* reaction Ru(acac)3* + O* → Ru(CH3C(O)CHC(CH2)O)(acac)2* + OH* on Ru(0001) precovered with 5.0 O per nm², 1.59 nm² cell, acac: acetylacetonate: rev-vdW-DF2 C-H bond length in the transition state (breaking bond) 1.41 Å, transition-state H–O distance for the bond being formed 1.38 Å, magnitude of the imaginary frequency at the transition state in the rigid-slab approximation 1485 cm⁻¹, ZPE(TS) − ZPE(reactant state) -0.10 eV